formula  case  functional  remark  result
the aqueous cleavage of the Si-N bond of Si(NH2)3-N(SiH3)2 (a cluster model of silicon nitride) by H2F3⁻  3 further explicit waters, etchant at 1 mol/L, associative path  LC-ωPBE-D3(BJ)/SMD//B3LYP-D4  this method missed its lab check  ΔG(separated reactants → reactant complex) at 25 °C -5.7 kJ/mol; Gibbs energy of activation Δ‡G for TS1 measured from the isolated reactants (formation of the Si-F bond, 25 °C) 23.0 kJ/mol; G$_{rel}$ of the 1st intermediate (adduct, T = 25 °C, referenced to separated reactants) -28.7 kJ/mol; Gibbs free energy of the second intermediate (adduct) relative to the separated reactants at 25 °C 6.4 kJ/mol; ΔG‡ for Si-N bond cleavage via TS3 measured from the separated reactants at 25 °C 13.8 kJ/mol; ΔG of the product complex vs. separated reactants (25 °C) -72.0 kJ/mol
water-induced Si–Si bond scission in the Si(SiH$_3$)(OH)F-SiH$_3$ cluster model of silicon in aqueous solution  model with 3 extra explicit waters, reacting associatively in pure water  r2SCAN-D4/SMD//B3LYP-D4  this method missed its lab check  ΔG(separated reactants → reactant complex) at 25 °C 7.9 kJ/mol; relative Gibbs free energy of TS1 (Si-O bond forming and 2 H transfers, 25 °C, separated reactants set to zero) 47.4 kJ/mol; free energy ΔG of the reaction intermediate referenced to infinitely separated reactants (adduct, 25 °C) 51.1 kJ/mol; second transition-state free energy at 25 °C for silicon–silicon bond cleavage with 3 hydrogen transfers, referenced to infinitely separated reactants 72.8 kJ/mol; ΔG of the product complex vs. separated reactants (25 °C) -105.1 kJ/mol
the aqueous cleavage of the Si-O bond of Si(OSiH3)(OH)2-OSiH3 (a cluster model of SiO2) by HCl  3 further explicit waters, etchant at 1 mol/L, its parts already together, associative path  ωB97M-V/C-PCM//B3LYP-D4  this method missed its lab check  ΔG(separated reactants → reactant complex) at 25 °C 16.8 kJ/mol; free energy ΔG of the reaction intermediate referenced to infinitely separated reactants (adduct, 25 °C) 81.2 kJ/mol; Gibbs free energy of TS2 (Si–O bond cleavage) relative to the separated reactants at 25 °C 84.1 kJ/mol; ΔG of the product complex vs. separated reactants (25 °C) 59.7 kJ/mol
Si nitride Si-N bond cleavage by F⁻ (Si(NH2)3-NHSi(OH)3 cluster, water as solvent)  3 further explicit waters, etchant at 1 mol/L, associative path  r2SCAN-D4/SMD//B3LYP-D4  this method missed its lab check  ΔG(separated reactants → reactant complex) at 25 °C 11.8 kJ/mol; Gibbs energy of activation Δ‡G for TS1 measured from the isolated reactants (formation of the Si-F bond, 25 °C) 42.8 kJ/mol; G$_{rel}$ of the 1st intermediate (adduct, T = 25 °C, referenced to separated reactants) 29.4 kJ/mol; Gibbs free energy of the second intermediate (adduct) relative to the separated reactants at 25 °C -3.5 kJ/mol; ΔG(TS3, H transfer) vs. separated reactants at 25 °C 27.2 kJ/mol; Gibbs free energy change for forming the third intermediate (adduct) from the isolated reactants at 25 °C 19.6 kJ/mol